First-principles data

1. 1T-nickel ditelluride (P-3m1, #164), neutral Te on the Ni site, 27-atom cell, Ni-rich: revPBE (remark: doubtful: it includes the strain energy of another functional's geometry) defect formation enthalpy ΔH_f 3.2 eV